Compound  System  Method  Remark  Result
an isolated pair of neutral Mg and Cs atoms  lowest electronic state found, relative to the separate atoms  scalar-relativistic r²SCAN  not checked against measurements  V(r = 1.8 Å) 10.59 eV; V(r = 2 Å) 6.153 eV; V(r = 2.2 Å) 3.740 eV; V(r = 2.4 Å) 2.339 eV; V(r = 2.6 Å) 1.479 eV; V(r = 2.8 Å) 0.940 eV
gaseous InCp  name: (cyclopentadienyl)indium  binary-encounter-Bethe (BEB) theory on Hartree-Fock orbitals with an ωB97M-V threshold  not checked against measurements  k_ion (Maxwellian electrons, k_BT = 2 eV) 1.1e-15 m³/s; k_ion (Maxwellian electrons, k_BT = 3 eV) 6.3e-15 m³/s; k_ion (Maxwellian electrons, k_BT = 5 eV) 3e-14 m³/s; k_ion (Maxwellian electrons, k_BT = 10 eV) 1.3e-13 m³/s
O_i in a-In-Ga-Zn-O (In:Ga:Zn = 2:3:1)  charge -1, bonds r(Ga–O) = 1.95 Å and 1.95 Å, r(Zn–O) = 1.98 Å  DFT-r2SCAN  a learned potential made the glass  Bader partial charge on that oxygen -1.05 e
5-atom Co cluster on bare β-Mo2N(001)  no chemical reaction with the support  r²SCAN+rVV10  this method missed its lab check; rests on an intact structure that is metastable against reacting with the surface; the program warned about an electronic state; the slab's magnetism may be an artefact  energy of the heaped or upright form less the flat-lying form 0.26 eV